DFT results

compound & symmetry & case & functional & remark & result \\
\hline
Ti$_8$CuPdZn$_2$ & I4/mmm, no. 139 & - & GGA-PBEsol & - & bulk modulus K 134 GPa \\
Rb$_2$Sn$_2$AsBi & P3m1, no. 156 & - & r2SCAN meta-GGA & - & formation energy per atom -0.39 eV/atom \\
Pd$_6$Cu & C2/m, no. 12 & - & HSE06 hybrid DFT & - & density of states within about 0.2 eV of the Fermi energy 0.704 states/eV per atom \\
ScGa$_6$As$_7$ & R3m, no. 160 & - & GGA-PBEsol & - & electron effective mass m* 0.05 m₀ \\
SNF & P$\bar{4}$2$_1$c, no. 114 & at 1 GPa & G0W0+BSE & - & E$_b$ (lowest direct exciton) 1.463 eV; excitation energy of the lowest-lying bright excitonic state 4.650 eV; reflectance (589 nm) 9.290 %; refractive index n (λ = 589 nm) 1.877 \\
Ge4SiC & P3m1 & -1% biaxial strain in the (0001) plane & r2SCAN meta-GGA & - & strain perpendicular to the (0001) plane 0.364 % \\
BaCa2Ga4 & Immm & - & SevenNet-0 (machine-learned potential) & without LO-TO splitting & highest-frequency Γ mode without LO–TO splitting 157 cm⁻¹ \\
TaNbSe$_5$ & Pm, no. 6 & - & LAK & - & calculated band gap E$_g$ 0.00 eV \\
CaMgSn$_2$Al & I$\bar{4}$m2, no. 119 & - & MACE-MPA-0 (machine-learned potential) & - & bulk modulus K 38 GPa \\
AgAuAl & Amm2, no. 38 & - & DFT-LDA & doubtful: it includes the strain energy of another functional's geometry & formation energy per atom -0.26 eV/atom \\
Ti4NbCo5 & P4/mmm & at 8 GPa & r2SCAN meta-GGA & doubtful & density of states within about 0.2 eV of the Fermi energy 0.724 states/eV per atom; maximum atom-resolved spin moment 1.192 Bohr magnetons \\
C$_2$H$_6$Zn & P2$_1$/c, no. 14 & at 8 GPa & HSE06+D3 & - & lowest optical phonon frequency at Γ (imaginary shown as negative) 75.43 cm⁻¹ \\
Xe (xenon) & Im$\bar{3}$m, no. 229 & - & MACE-MPA-0+D3(BJ) (machine-learned potential) & - & total energy with respect to the face-centered cubic phase 4.37 meV per atom \\
AgNa$_2$VSe$_4$ & I$\bar{4}$2m, no. 121 & on the lattice of KNa2VSe4 & r2SCAN meta-GGA & - & electron effective mass m* 0.71 m₀ \\
Ti$_2$N$_2$S & P$\bar{3}$m1, no. 164 & - & TM & - & formation energy per atom -1.46 eV/atom \\
V$_2$GaC MAX phase & - & +2% biaxial strain in the (0001) plane & GGA-PBEsol & - & density of states within about 0.2 eV of the Fermi energy 0.558 states/eV per atom; elastic strain energy 9.532 meV per atom; direction-averaged in-plane stress σ$_{ip}$ (positive for tension) 6.491 GPa \\